First-principles data

- W4TiHf in #216: SCAN electronic DOS in a window of about ±0.4 eV centered on the Fermi energy 0.469 states/eV per atom